Calculated properties

Within r2SCAN shifted to the HSE06 gap, Rb4PtSi2O7 in P-1 is found to have a refractive index at long wavelengths of 1.65, an electronic permittivity of 2.72, a refractive index at 589 nm of 1.67, a birefringence at long wavelengths of 0.095, a birefringence at 589 nm of 0.104 and a Abbe number of 44.

Within r2SCAN shifted to the HSE06 gap, Pb7Cl2F12 in P-6 is found to have a refractive index at long wavelengths of 1.93, an electronic permittivity of 3.71, a refractive index at 589 nm of 1.97, a birefringence at long wavelengths of 0.028, a birefringence at 589 nm of 0.031 and a Abbe number of 32.

Within r2SCAN shifted to the HSE06 gap, Sr2ZnGe2O7 in P-421m is found to have a refractive index at long wavelengths of 1.72, an electronic permittivity of 2.95, a refractive index at 589 nm of 1.74, a birefringence at long wavelengths of 0.039, a birefringence at 589 nm of 0.040 and a Abbe number of 48.

Rb2TlInCl4 in P2/m was studied in r2SCAN+rVV10 shifted to the HSE06 gap, where its refractive index at long wavelengths equals 1.82, its electronic permittivity equals 3.32, its refractive index at 589 nm equals 1.87, its birefringence at long wavelengths equals 0.003, its birefringence at 589 nm equals 0.002 and its Abbe number equals 21.

Ba2CrN3 in P-1 was studied in r2SCAN shifted to the HSE06 gap, where its refractive index at long wavelengths equals 2.58, its electronic permittivity equals 6.66, its refractive index at 589 nm equals 2.92, its birefringence at long wavelengths equals 0.380, its birefringence at 589 nm equals 0.491 and its onset of direct absorption at 1 per μm equals 1.77 eV.

Within r2SCAN+U+rVV10 shifted to the HSE06 gap, TlPbCrCl6 in P312 is found to have a refractive index at long wavelengths of 1.95, an electronic permittivity of 3.81, a refractive index at 589 nm of 2.02, a birefringence at long wavelengths of 0.055, a birefringence at 589 nm of 0.058 and a Abbe number of 16.

Within r2SCAN shifted to the HSE06 gap, BaPdF4 in I4/mcm is found to have a refractive index at long wavelengths of 1.60, an electronic permittivity of 2.55, a refractive index at 589 nm of 1.61, a birefringence at long wavelengths of 0.029, a birefringence at 589 nm of 0.032 and a Abbe number of 51.

NiCoCrO4 in P4122 was studied in r2SCAN+U shifted to the HSE06 gap, where its refractive index at long wavelengths equals 2.53, its electronic permittivity equals 6.38, its refractive index at 589 nm equals 3.10, its birefringence at long wavelengths equals 0.088, its birefringence at 589 nm equals 0.098 and its onset of direct absorption at 1 per μm equals 1.77 eV.

Within r2SCAN shifted to the HSE06 gap, CuHgPu2O8 in Pm is found to have a refractive index at long wavelengths of 2.49, an electronic permittivity of 6.19, a refractive index at 589 nm of 2.84, a birefringence at long wavelengths of 0.379, a birefringence at 589 nm of 0.790 and an onset of direct absorption at 1 per μm of 2.41 eV.

TlCuCoCl4 in I-4 was studied in r2SCAN+U+rVV10 shifted to the HSE06 gap, where its refractive index at long wavelengths equals 1.88, its electronic permittivity equals 3.53, its refractive index at 589 nm equals 1.95, its birefringence at long wavelengths equals 0.100, its birefringence at 589 nm equals 0.121 and its Abbe number equals 13.

C22H40N2O4 in P-1 was studied in r2SCAN+rVV10 shifted to the HSE06 gap, where its refractive index at long wavelengths equals 1.59, its electronic permittivity equals 2.54, its refractive index at 589 nm equals 1.61, its birefringence at long wavelengths equals 0.132, its birefringence at 589 nm equals 0.142 and its Abbe number equals 52.

Within r2SCAN shifted to the HSE06 gap, KRhF4 in P21/c is found to have a refractive index at long wavelengths of 1.72, an electronic permittivity of 2.96, a refractive index at 589 nm of 1.78, a birefringence at long wavelengths of 0.094, a birefringence at 589 nm of 0.146 and a Abbe number of 15.